Simulation summary

Q: What does DFT (PBEsol) give for Fe2NiAl3 (P-3m1)?
A: The polycrystalline transverse sound velocity is 4.540 km/s and the Debye temperature from elastic constants is 663.8 K.